Simulation summary

When an indium dopant on a copper site (InCu) in cuprite cuprous oxide (using elemental reference phases for the atomic chemical potentials) is calculated with HSE (remark: not checked against measurements), the defect formation energy at mid-gap is 0.92 eV, the favored charge state for the Fermi level at the gap center is 0.00 e, the formation energy in the +1 charge state with the Fermi level at the valence band maximum is 0.36 eV and the formation energy in the 0 charge state with the Fermi level at the valence band maximum is 0.92 eV.
When potassium at an interstitial site (K(i)) in α-silicon nitride (using elemental reference phases for the atomic chemical potentials) is calculated with rev-vdW-DF2 with HSE06 band edges (remark: a lower state may be missing; not checked against measurements), the defect formation energy at mid-gap is 0.65 eV and the favored charge state for the Fermi level at the gap center is 1 e.
When a carbon dopant on a gallium site (CGa) in gallium antimonide-I (using elemental reference phases for the atomic chemical potentials) is calculated with rev-vdW-DF2 with HSE06 band edges (remark: an unsure finite-size correction; a lower state may be missing; not checked against measurements), the defect formation energy at mid-gap is 3.98 eV and the favored charge state for the Fermi level at the gap center is 0.00 e.
We ran HSE on a gadolinium dopant on an aluminum site (GdAl) in CuAu-ordered Ga0.5Al0.5As (ordered alloy, chemical potentials referenced to the elemental phases) (remark: the guest's 4f shell is frozen; not checked against measurements) and found that its defect formation energy at mid-gap is 0.07 eV, its favored charge state for the Fermi level at the gap center is 0.00 e and its formation energy in the 0 charge state with the Fermi level at the valence band maximum is 0.07 eV.
When sodium at an interstitial site (Na(i)) in ordered PbZr0.5Ti0.5O3 [R3m] (using elemental reference phases for the atomic chemical potentials) is calculated with HSE (remark: a lower state may be missing; not checked against measurements), the defect formation energy at mid-gap is 0.56 eV, the favored charge state for the Fermi level at the gap center is 1 e, the formation energy in the +1 charge state with the Fermi level at the valence band maximum is -1.41 eV and the formation energy in the 0 charge state with the Fermi level at the valence band maximum is 1.69 eV.
We ran HSE on arsenic at an interstitial site (As(i)) in boron carbide [Cm] (using elemental reference phases for the atomic chemical potentials) (remark: a lower state may be missing; not checked against measurements) and found that its defect formation energy at mid-gap is 8.23 eV, its favored charge state for the Fermi level at the gap center is -1 e, its formation energy in the -1 charge state with the Fermi level at the valence band maximum is 10.13 eV and its formation energy in the -3 charge state with the Fermi level at the valence band maximum is 16.98 eV.
We ran rev-vdW-DF2 with HSE06 band edges on tantalum at an interstitial site (Ta(i)) in yttrium aluminum garnet (YAG) (using elemental reference phases for the atomic chemical potentials) (remark: a lower state may be missing; an unsure finite-size correction; not checked against measurements) and found that its defect formation energy at mid-gap is 4.36 eV and its favored charge state for the Fermi level at the gap center is 4 e.
We ran HSE on arsenic at an interstitial site (As(i)) in zinc-blende boron phosphide [F-43m] (using elemental reference phases for the atomic chemical potentials) (remark: a lower state may be missing; not converged with the cell's size; not checked against measurements) and found that its defect formation energy at mid-gap is 9.30 eV, its favored charge state for the Fermi level at the gap center is 0.00 e, its formation energy in the +1 charge state with the Fermi level at the valence band maximum is 8.65 eV, its formation energy in the 0 charge state with the Fermi level at the valence band maximum is 9.30 eV and its formation energy in the -1 charge state with the Fermi level at the valence band maximum is 10.47 eV.
When B on Hf's site in HfZrO4 [Cmmm] (with the pure elements as reservoirs) is calculated with rev-vdW-DF2 with HSE06 band edges (remark: not checked against measurements), the defect formation energy at mid-gap is 5.81 eV and the favored charge state for the Fermi level at the gap center is -1 e.
We ran r2SCAN with HSE06 band edges on Mg on B's site in BN [F-43m] (with the pure elements as reservoirs) (remark: not converged with the cell's size; not checked against measurements) and found that its defect formation energy at mid-gap is 5.23 eV and its favored charge state for the Fermi level at the gap center is -1 e.
We ran HSE on a silver dopant on a zinc site (AgZn) in zinc telluride [F-43m] (using elemental reference phases for the atomic chemical potentials) (remark: not checked against measurements) and found that its defect formation energy at mid-gap is 0.87 eV, its favored charge state for the Fermi level at the gap center is -1 e, its formation energy in the 0 charge state with the Fermi level at the valence band maximum is 1.76 eV and its formation energy in the -1 charge state with the Fermi level at the valence band maximum is 2.03 eV.
When a zirconium dopant on a germanium site (ZrGe) in rutile germanium dioxide (using elemental reference phases for the atomic chemical potentials) is calculated with rev-vdW-DF2 with HSE06 band edges (remark: not checked against measurements), the defect formation energy at mid-gap is -3.80 eV and the favored charge state for the Fermi level at the gap center is 0.00 e.
When a vanadium dopant on a hafnium site in ferroelectric orthorhombic hafnium oxide (using elemental reference phases for the atomic chemical potentials) is calculated with rev-vdW-DF2 with HSE06 band edges (remark: not checked against measurements), the defect formation energy at mid-gap is 4.44 eV and the favored charge state for the Fermi level at the gap center is -1 e.
When a magnesium dopant on a tin site (MgSn) in rutile tin dioxide [P42/mnm] (using elemental reference phases for the atomic chemical potentials) is calculated with rev-vdW-DF2 with HSE06 band edges (remark: not checked against measurements), the defect formation energy at mid-gap is 1.46 eV and the favored charge state for the Fermi level at the gap center is -1 e.
We ran r2SCAN with HSE06 band edges on cobalt at an interstitial site (Co(i)) in bixbyite indium oxide (using elemental reference phases for the atomic chemical potentials) (remark: a lower state may be missing; not checked against measurements) and found that its defect formation energy at mid-gap is 0.12 eV and its favored charge state for the Fermi level at the gap center is 2 e.
We ran rev-vdW-DF2 with HSE06 band edges on interstitial K in wurtzite ZnO [P63mc] (with the pure elements as reservoirs) (remark: a lower state may be missing; not checked against measurements) and found that its defect formation energy at mid-gap is 1.95 eV and its favored charge state for the Fermi level at the gap center is 1 e.
When Sr on Si's site in diamond cubic Si [Fd-3m] (with the pure elements as reservoirs) is calculated with r2SCAN with HSE06 band edges (remark: not converged with the cell's size; not checked against measurements), the defect formation energy at mid-gap is 3.35 eV and the favored charge state for the Fermi level at the gap center is 1 e.
When interstitial H in trigonal Te [P3121] (with the pure elements as reservoirs) is calculated with rev-vdW-DF2 with HSE06 band edges (remark: an unsure finite-size correction; not checked against measurements), the defect formation energy at mid-gap is 0.85 eV and the favored charge state for the Fermi level at the gap center is 1 e.
We ran HSE on a gallium dopant on a hafnium site (GaHf) in hafnium silicate [I41/amd] (using elemental reference phases for the atomic chemical potentials) (remark: a hybrid suits this metal reservoir poorly; not checked against measurements) and found that its defect formation energy at mid-gap is 6.83 eV, its favored charge state for the Fermi level at the gap center is -1 e, its formation energy in the +1 charge state with the Fermi level at the valence band maximum is 8.65 eV, its formation energy in the -1 charge state with the Fermi level at the valence band maximum is 10.44 eV, its formation energy in the -2 charge state with the Fermi level at the valence band maximum is 16.75 eV and its formation energy in the -3 charge state with the Fermi level at the valence band maximum is 23.11 eV.
When Na on Al's site in MgAl2O4 spinel [Fd-3m] (with the pure elements as reservoirs) is calculated with rev-vdW-DF2 with HSE06 band edges (remark: not converged with the cell's size; not checked against measurements), the defect formation energy at mid-gap is 5.71 eV and the favored charge state for the Fermi level at the gap center is -2 e.
We ran r2SCAN+rVV10 with HSE06 band edges on a phosphorus dopant on an arsenic site (PAs) in ordered In0.75Al0.25As [P-43m] (ordered alloy, chemical potentials referenced to the elemental phases) (remark: not checked against measurements) and found that its defect formation energy at mid-gap is -0.01 eV and its favored charge state for the Fermi level at the gap center is 0.00 e.
We ran rev-vdW-DF2 with HSE06 band edges on interstitial Ta in diamond-cubic Ge [Fd-3m] (with the pure elements as reservoirs) (remark: an unsure finite-size correction; a lower state may be missing; not checked against measurements) and found that its defect formation energy at mid-gap is 4.02 eV and its favored charge state for the Fermi level at the gap center is 1 e.
We ran r2SCAN+rVV10 with HSE06 band edges on a titanium dopant on a molybdenum site (TiMo) in rhombohedral molybdenum disulfide (using elemental reference phases for the atomic chemical potentials) (remark: not checked against measurements) and found that its defect formation energy at mid-gap is -0.99 eV and its favored charge state for the Fermi level at the gap center is -1 e.
We ran r2SCAN+rVV10 with HSE06 band edges on Pt on In's site in zinc-blende InP [F-43m] (with the pure elements as reservoirs) (remark: not checked against measurements) and found that its defect formation energy at mid-gap is 1.86 eV and its favored charge state for the Fermi level at the gap center is 0.00 e.
When a silicon dopant on an oxygen site (SiO) in B-niobium pentoxide [C2/c] (8f site, CN = 2 (Nb), mean bond length 1.94 Å, with elemental-phase reservoirs) is calculated with HSE (remark: a lower state may be missing; an unsure finite-size correction; not checked against measurements), the defect formation energy at mid-gap is -4.37 eV, the favored charge state for the Fermi level at the gap center is 6 e and the formation energy in the +6 charge state with the Fermi level at the valence band maximum is -16.89 eV.
When ruthenium at an interstitial site (Ru(i)) in zinc-blende gallium phosphide [F-43m] (using elemental reference phases for the atomic chemical potentials) is calculated with r2SCAN with HSE06 band edges (remark: a lower state may be missing; not checked against measurements), the defect formation energy at mid-gap is 3.06 eV and the favored charge state for the Fermi level at the gap center is 0.00 e.
We ran rev-vdW-DF2 with HSE06 band edges on interstitial Cr in wurtzite InN [P63mc] (with the pure elements as reservoirs) (remark: an unsure finite-size correction; a lower state may be missing; not checked against measurements) and found that its defect formation energy at mid-gap is 0.31 eV and its favored charge state for the Fermi level at the gap center is 3 e.
We ran rev-vdW-DF2 with HSE06 band edges on Mo on Y's site in YAl3N4 [Cm] (an ordered alloy, with the pure elements as reservoirs) (remark: not checked against measurements) and found that its defect formation energy at mid-gap is 2.12 eV and its favored charge state for the Fermi level at the gap center is 2 e.
When carbon at an interstitial site (C(i)) in alpha-germanium telluride (using elemental reference phases for the atomic chemical potentials) is calculated with HSE (remark: a lower state may be missing; not checked against measurements), the defect formation energy at mid-gap is 2.98 eV, the favored charge state for the Fermi level at the gap center is -2 e and the formation energy in the -2 charge state with the Fermi level at the valence band maximum is 3.69 eV.
When K on W's site in 2H-WS2 [P63/mmc] (with the pure elements as reservoirs) is calculated with r2SCAN+rVV10 with HSE06 band edges (remark: not converged with the cell's size; not checked against measurements), the defect formation energy at mid-gap is 6.62 eV and the favored charge state for the Fermi level at the gap center is -1 e.
We ran HSE on a bismuth dopant on a carbon site (BiC) in β-silicon carbide (using elemental reference phases for the atomic chemical potentials) (remark: not checked against measurements) and found that its defect formation energy at mid-gap is 8.06 eV, its favored charge state for the Fermi level at the gap center is 1 e, its formation energy in the +2 charge state with the Fermi level at the valence band maximum is 6.88 eV and its formation energy in the +1 charge state with the Fermi level at the valence band maximum is 6.94 eV.
When zinc at an interstitial site (Zn(i)) in α-arsenic telluride [C2/m] (using elemental reference phases for the atomic chemical potentials) is calculated with HSE (remark: a lower state may be missing; not checked against measurements), the defect formation energy at mid-gap is -0.03 eV, the favored charge state for the Fermi level at the gap center is 2 e, the formation energy in the +2 charge state with the Fermi level at the valence band maximum is -0.79 eV and the formation energy in the 0 charge state with the Fermi level at the valence band maximum is 0.05 eV.